First-principles data

Task: estimate the r²SCAN result for Ba(N₃)Cl (space group P2₁/m).
Answer: static dielectric constant κ 8

Task: estimate the r²SCAN+rVV10 result for Cs₂PtSn₂ (space group Cmmm).
Answer: enthalpy of formation -0.4 eV/atom

Task: estimate the a calculation of masses (PBEsol's bands fitted to HSE06's, with spin-orbit coupling) result for KCaI₃ (space group R3c) (carriers: both).
Answer: HSE06 hole complexity factor 0.90, assured HSE06 complexity factor for holes 0.9 and min[E_VB1(k) − E_VB2(k)] for the top two valence bands near the VBM (HSE06) 0.07 eV

Q: What does r²SCAN give for Ni₃Si₇P₁₀ (space group C222)?
A: The magnetic moment per atom is 0.0 μ_B/atom.

Task: estimate the GGA-PBEsol result for La3PdPt2Sn3 (space group P-62m).
Answer: electron-phonon-coupling-weighted log-average phonon energy 10.3 meV and electron–phonon coupling constant times mean square phonon energy 32 meV²

Q: What does r²SCAN give for Ca2N (space group P-3m1)?
A: The density is 2.17 g/cm3, the ΔE vs. competing phases is -77 meV/atom, the atomization energy per atom is 3.88 eV/atom and the density of states at the Fermi energy is 0.25 per eV per atom.

Q: What does anisotropic Eliashberg theory in r²SCAN give for Li₃Pd₂H (space group P3̄m1)?
A: The Tc within anisotropic Migdal-Eliashberg theory at the r2SCAN level is 0.0 K.

Q: What does a learned potential, quasi-harmonic to first order, on a structure that the potential relaxed and DFT didn't give for Co2Si-type Pd₂Sn?
A: The linear thermal expansion coefficient αc at room temperature calculated with a machine learning interatomic potential is 11.8 ppm/°C.

Task: estimate the optB86b-vdW result for BiHg₂F₅ (space group Amm2).
Answer: average volume per atom 17 Å^3/atom

Q: What does r²SCAN+rVV10 give for CaTeF₆ (space group P1)?
A: The average volume per atom is 14 Å^3/atom.

Q: What does HSE give for (H₃O)PbI₃ (space group R3̄)?
A: The calculated band gap Eg is 3.6 eV.

Q: What does r²SCAN give for TlBiS2 (space group R-3m)?
A: The static dielectric constant κ is 106.